First-principles data

Task: estimate the r2SCAN meta-GGA result for the (001) facet of TcAs4 (technetium arsenide) [No. 2].
Answer: work function Φ 5.07 eV